Simulation summary

La2FeCoO6 (space group R-3), (11-20) surface, 10.9 Å film by r2SCAN -> net spin moment 0.60 μ_B/atom
ZnNi2SrF8 (space group No. 65) by HSE06 -> formation energy -2.81 eV per atom
V3ScB8 (space group No. 191) by HISS -> DOS near EF (about ±0.4 eV) 0.239 states/eV per atom
Pd2Rb3CsSe4 (space group No. 8) by r2SCAN -> bulk modulus B0 29 GPa
Co5B2P (space group No. 69), substitutional palladium impurity at the cobalt site (Pd_Co) (4-fold site), sublattice concentration 1/20 by PBEsol (remark: doubtful: it relaxed to a cell whose proportions differ from the given one's by over 8%) -> DOS near EF (about ±0.4 eV) 0.931 states/eV per atom, spin polarization near EF -20.28 %, net μ_spin per cell 6.322 μ_B, max. atomic spin moment ms 0.580 μ_B
Zr3HfO (space group No. 221) by r2SCAN -> a-axis length 4.536 Å, crystal density 8.332 g/cm^3, average nearest-neighbor distance ⟨dNN⟩ 2.456 Å, average distance d_avg from O to the 6 nearest atoms 2.268 Å
InPd3Sc4 (space group No. 166) by PBEsol -> DOS near EF (about ±0.4 eV) 0.718 states/eV per atom
SnGa2La5 (space group No. 140), neutral tin-on-lanthanum antisite (Sn_La) (6-fold site), 32-site supercell by HISS -> DOS near EF (about ±0.4 eV) 0.607 states/eV per atom
Nb3N2 (space group R-3c) by optB88-vdW -> DOS near EF (about ±0.4 eV) 0.461 states/eV per atom
GaAl3Ir4Ba8 (space group No. 160) by PBEsol -> DOS near EF (about ±0.4 eV) 0.926 states/eV per atom, GH 3.64 GPa, polycrystalline Young's modulus (Hill) 10.23 GPa, c11 41.09 GPa, c12 34.45 GPa, c13 6.49 GPa
Zr2Y3N4 (space group No. 164), neutral vacant zirconium site (Va_Zr), 36-site supercell by r2SCAN -> DOS near EF (about ±0.4 eV) 0.416 states/eV per atom
Al4Pt3IrY2 (space group No. 115), neutral vacant yttrium site (Va_Y), supercell size: 40 atoms, reference: pure elements by LDA (remark: doubtful: it includes the strain energy of another functional's geometry) -> E_form 4.53 eV
Sn5Ge4Si3 (space group No. 8), neutral vacant silicon site (Va_Si) (next to 3 Ge and 1 Si), 36-site supercell by r2SCAN -> average outward breathing displacement of the defect's nearest neighbours -0.591 Å, largest host-atom relaxation distance 2.433 Å
Au2Ti (101) surface (space group No. 139), 12.7 Å slab by r2SCAN -> net spin moment 0.24 μ_B/atom
La2Au3GaAl4 (space group P-4m2) by PBEsol -> DOS near EF (about ±0.4 eV) 0.455 states/eV per atom
TaCu3Te4 (space group No. 215), substitutional bismuth impurity at the tellurium site (Bi_Te), sublattice concentration 1/16 by r2SCAN -> computed largest gap near EF 1.057 eV, computed energy gap between occupied and unoccupied states 0.000 eV